Computed values

gas-phase formation of VOCl2I and AlClI2 from VOCl3 and AlI3 via ligand exchange by ωB97X-D3(BJ) → V–Cl interatomic distance for the bond that reacts in the first reactant 2.12 Å, Mayer's bond order for the reacting vanadium-chlorine bond in the first-listed reactant 1.12, Hirshfeld charge of V in the first reactant 0.45 e, reacting Al-I bond distance in reactant 2 2.43 Å, second-reactant Mayer bond order for the Al–I bond that undergoes reaction 1.29, aluminum partial charge in reactant 2 (Hirshfeld scheme) 0.35 e